| Formula | Space group | Theory | Result |
|---|---|---|---|
| C30H22Br8Cd2N4O12 | #2 | r²SCAN+rVV10 | single-crystal elastic constant C44 7.7 GPa; single-crystal elastic constant C55 4.3 GPa; single-crystal elastic constant C66 4.7 GPa; single-crystal elastic constant C14 0.7 GPa; single-crystal elastic constant C15 -2.2 GPa; single-crystal elastic constant C16 -4.0 GPa |
| K2NpI6 | #148 | r²SCAN+rVV10 | energy above the hull (EAH) 22 meV per atom; cohesive energy E_c 3.12 eV atom⁻¹; calculated density 4.56 g/cm3; heat of formation with spin-orbit effects included -1.382 eV atom⁻¹ |
| SnIrO4 | #65 | r2SCAN | incompressibility 237 GPa |
| Mn4Ni4GeSi3 | #6 | r2SCAN | volume dependence of the magnetic moment, ∂ln m/∂ln V 0.76; inverse volume compressibility 146 GPa |